r2SCAN meta-GGA predicts that BiSiF7 (space group No. 4) (remark: signs depend on the cell's orientation) has an electrons' part of the Pockels coefficient (r22) of 0.22 pm/V, an electrons' part of the Pockels coefficient (r12) of -0.15 pm/V, an electrons' part of the Pockels coefficient (r61) of -0.16 pm/V, an electrons' part of the Pockels coefficient (r43) of -0.04 pm/V, an electrons' part of the Pockels coefficient (r32) of -0.04 pm/V and an electrons' part of the Pockels coefficient (r63) of -0.05 pm/V.